Calculated properties

At the transition-state theory on CCSD(T)//PBE0-D3(BJ) level, the gas-phase reaction Ag(iPr-amd) + H2O → Ag(OH) + HiPr-amd (iPr-amd: N,N'-diisopropylacetamidinato) (remark: not checked against measurements; the saddle lies below the separated products; the reactants first form a complex; the barrier from the reactants' complex may be much higher) shows a log10(k′/s⁻¹), with k′ the pseudo-first-order rate constant at 100 Pa co-reactant and 200 °C of 1.0 and a log10(k′/s⁻¹), with k′ the pseudo-first-order rate constant at 100 Pa co-reactant and 300 °C of 2.3.